Computed values

ScS in Fm-3m, on the lattice of LaS | GGA-PBEsol | DOS near E_F (about ±0.2 eV) 0.911 states/eV per atom | mean Fermi velocity ⟨v_F⟩ 4.609 10⁵ m/s